Computed values

| crystal | symmetry | case | method | remark | maximum zone-center phonon frequency (no LO-TO splitting) [cm⁻¹] |
|---|---|---|---|---|---|
| B2 CoAl | Pm-3m | +3% biaxial strain in the (111) plane, other dimensions held | MACE-MPA-0 (machine-learned potential) | without LO-TO splitting | 272 |
| Pd2AgSn2 | P-3m1 | - | HSE06 | without LO-TO splitting | 202 |